HSE06 predicts that the aluminum sulfide Al₂S₃ (space group I4₁/amd) has an electronic contribution to the dielectric constant of 5.44, a refraction index of 2.33, a birefringence magnitude of 0.003, an electronic zero-frequency reflectivity R(0) of 0.160 and an optical polarizability of 13.3 Å³ per formula unit.
r2SCAN gives ilmenite NaBiO₃ (space group R-3) an electronic contribution to the dielectric constant of 4.01, an ionic dielectric constant ε_ion of 5.58, a refraction index of 2.00, a birefringence magnitude of 0.368, an electronic zero-frequency reflectivity R(0) of 0.112 and an optical polarizability of 8.56 Å³ per formula unit.
HSE06 predicts that the rubidium protactinium fluoride RbPaF₆ (space group Cmme) has an electronic contribution to the dielectric constant of 2.09, a refraction index of 1.44, a birefringence magnitude of 0.118, an electronic zero-frequency reflectivity R(0) of 0.033 and an optical polarizability of 9.37 Å³ per formula unit.
r2SCAN+U+rVV10 and HSE06 predicts that NiC₄O₄·4H₂O (space group C2/c) has an electronic contribution to the dielectric constant of 2.64, an ionic dielectric constant ε_ion of 2.67, a refraction index of 1.62, a birefringence magnitude of 0.269, an electronic zero-frequency reflectivity R(0) of 0.057 and an optical polarizability of 15.8 Å³ per formula unit.
r2SCAN gives SrCa3Sn2 (space group Pmc21) an electronic contribution to the dielectric constant of 13.6, an ionic dielectric constant ε_ion of 10.5, a refraction index of 3.69, a birefringence magnitude of 0.129, an electronic zero-frequency reflectivity R(0) of 0.328 and an optical polarizability of 38.8 Å³ per formula unit.
HSE06 predicts that ZnGa2Te2Se2 (space group C2) has an electronic contribution to the dielectric constant of 7.57, a refraction index of 2.75, a birefringence magnitude of 0.055, an electronic zero-frequency reflectivity R(0) of 0.218 and an optical polarizability of 31.0 Å³ per formula unit.
HSE06 predicts that the titanium vanadium molybdenum oxide TiVMoO₆ (space group P4₂nm) has an electronic contribution to the dielectric constant of 6.86, a refraction index of 2.62, a birefringence magnitude of 0.029, an electronic zero-frequency reflectivity R(0) of 0.200 and an optical polarizability of 15.2 Å³ per formula unit.
r2SCAN predicts that IrP₃O₉ (space group P-1) has an electronic contribution to the dielectric constant of 2.78, an ionic dielectric constant ε_ion of 1.75, a refraction index of 1.67, a birefringence magnitude of 0.132, an electronic zero-frequency reflectivity R(0) of 0.063 and an optical polarizability of 16.1 Å³ per formula unit.
HSE06 predicts that CoSi(BO₃)₂ (space group R-3) has an electronic contribution to the dielectric constant of 3.28, a refraction index of 1.81, a birefringence magnitude of 0.083, an electronic zero-frequency reflectivity R(0) of 0.083 and an optical polarizability of 8.48 Å³ per formula unit.
r2SCAN predicts that Na₂S₂O₇ (space group P-1) has an electronic contribution to the dielectric constant of 2.26, an ionic dielectric constant ε_ion of 3.51, a refraction index of 1.50, a birefringence magnitude of 0.053, an electronic zero-frequency reflectivity R(0) of 0.040 and an optical polarizability of 9.84 Å³ per formula unit.
HSE06 predicts that MoCl3 (space group P-31c) has an electronic contribution to the dielectric constant of 3.75, a refraction index of 1.94, a birefringence magnitude of 0.244, an electronic zero-frequency reflectivity R(0) of 0.102 and an optical polarizability of 11.1 Å³ per formula unit.
HSE06 gives the zinc manganese sulfide Zn₄MnS₅ (space group P3m1) an electronic contribution to the dielectric constant of 5.11, a refraction index of 2.26, a birefringence magnitude of 0.016, an electronic zero-frequency reflectivity R(0) of 0.149 and an optical polarizability of 27.5 Å³ per formula unit.
r2SCAN and r2SCAN+rVV10 gives the cesium tin selenide CsSnSe₃ (space group P-1) an electronic contribution to the dielectric constant of 5.80, an ionic dielectric constant ε_ion of 4.33, a refraction index of 2.41, a birefringence magnitude of 0.579, an electronic zero-frequency reflectivity R(0) of 0.171 and an optical polarizability of 24.8 Å³ per formula unit.
r2SCAN and HSE06 predicts that the magnesium gold fluoride MgAuF₆ (space group R-3) has an electronic contribution to the dielectric constant of 2.80, an ionic dielectric constant ε_ion of 2.26, a refraction index of 1.67, a birefringence magnitude of 0.025, an electronic zero-frequency reflectivity R(0) of 0.064 and an optical polarizability of 9.10 Å³ per formula unit.
HSE06 predicts that BaCdAs₂O₇ (space group P-1) has an electronic contribution to the dielectric constant of 3.11, a refraction index of 1.76, a birefringence magnitude of 0.034, an electronic zero-frequency reflectivity R(0) of 0.076 and an optical polarizability of 15.9 Å³ per formula unit.
r2SCAN predicts that Be₄TeO₇ (space group F-43m) has an electronic contribution to the dielectric constant of 3.13, an ionic dielectric constant ε_ion of 3.97, a refraction index of 1.77, a birefringence magnitude of 0.000, an electronic zero-frequency reflectivity R(0) of 0.077 and an optical polarizability of 10.8 Å³ per formula unit.
r2SCAN and HSE06 gives the zinc manganese palladium oxide Zn₂MnPd₂O₈ (space group C2/m) an electronic contribution to the dielectric constant of 6.33, an ionic dielectric constant ε_ion of 6.54, a refraction index of 2.52, a birefringence magnitude of 0.561, an electronic zero-frequency reflectivity R(0) of 0.186 and an optical polarizability of 21.6 Å³ per formula unit.
HSE06 gives the strontium cobalt vanadium oxide SrCo₂V₂O₈ (space group I4₁cd) an electronic contribution to the dielectric constant of 4.19, a refraction index of 2.05, a birefringence magnitude of 0.013, an electronic zero-frequency reflectivity R(0) of 0.118 and an optical polarizability of 19.5 Å³ per formula unit.
r2SCAN and HSE06 gives the sodium neodymium ruthenium oxide NaNd₂RuO₆ (space group P2₁/c) an electronic contribution to the dielectric constant of 4.69, an ionic dielectric constant ε_ion of 12.7, a refraction index of 2.17, a birefringence magnitude of 0.067, an electronic zero-frequency reflectivity R(0) of 0.136 and an optical polarizability of 17.0 Å³ per formula unit.
HSE06 gives KFe3(SeO4)2(OH)6 (space group R-3m) an electronic contribution to the dielectric constant of 3.24, a refraction index of 1.80, a birefringence magnitude of 0.076, an electronic zero-frequency reflectivity R(0) of 0.082 and an optical polarizability of 28.5 Å³ per formula unit.
r2SCAN+rVV10 and HSE06 gives Eu₄OCl₆ (space group P6₃mc) an electronic contribution to the dielectric constant of 3.37, an ionic dielectric constant ε_ion of 4.60, a refraction index of 1.84, a birefringence magnitude of 0.019, an electronic zero-frequency reflectivity R(0) of 0.087 and an optical polarizability of 28.1 Å³ per formula unit.
r2SCAN gives Li₁₃P₄N₁₀Cl₃ (space group Fm-3m) (remark: has imaginary modes) an electronic contribution to the dielectric constant of 3.37, a refraction index of 1.84, a birefringence magnitude of 0.000, an electronic zero-frequency reflectivity R(0) of 0.087, an optical polarizability of 35.0 Å³ per formula unit and a maximum polar-mode LO frequency ωLO of 1152 cm-1.
HSE06 gives LaMgB₅O₁₀ (space group P2₁/c) an electronic contribution to the dielectric constant of 2.99, a refraction index of 1.73, a birefringence magnitude of 0.032, an electronic zero-frequency reflectivity R(0) of 0.071 and an optical polarizability of 15.1 Å³ per formula unit.
r2SCAN and r2SCAN+rVV10 predicts that the cesium terbium sulfide CsTbS₂ (space group R-3m) has an electronic contribution to the dielectric constant of 4.68, an ionic dielectric constant ε_ion of 7.10, a refraction index of 2.16, a birefringence magnitude of 0.144, an electronic zero-frequency reflectivity R(0) of 0.135 and an optical polarizability of 15.2 Å³ per formula unit.